Simulation summary

When Mg5InGa [P4/mmm] is calculated with optB86b-vdW, the ΔE$_{f}$ is -0.1 eV/atom.

When Cd7 S2 Se2 Te3 [No. 160] is calculated with r2SCAN+SOC (remark: doubtful: it includes the strain energy of another functional's geometry), the ΔE$_{f}$ is -0.7 eV/atom.